First-principles data

r2SCAN+rVV10 gives SnSbTe$_4$ [P$\bar{3}$m1, #164] a quasi-static Q$_{LSPR}$ (−ε$_1$/ε$_2$) at 300 nm of 1.09. r2SCAN meta-GGA gives LiSr$_2$Ge$_3$ [Fmmm, #69] a quasi-static Q$_{LSPR}$ (−ε$_1$/ε$_2$) at 300 nm of 0.03, a reflectivity at 300 nm of 41 % and a visible light transmittance of a film 10 nm thick of 33 %. r2SCAN meta-GGA gives YMgGa [P-62m] a quasi-static Q$_{LSPR}$ (−ε$_1$/ε$_2$) at 300 nm of 0.42, a reflectivity at 300 nm of 48 % and a visible light transmittance of a film 10 nm thick of 18 %. r2SCAN+rVV10 predicts that sylvanite (AgAuTe$_4$) has a quasi-static Q$_{LSPR}$ (−ε$_1$/ε$_2$) at 300 nm of 0.15.